Within DFT-PBEsol, Mo<sub>10</sub>W<sub>3</sub>TiTa<sub>2</sub> [Pmmm, No. 47] (remark: doubtful) is found to have an energy of mixing from TaW2Mo5 and TaTi2Mo5 in the P42/mmc structure of -27.09 meV/atom.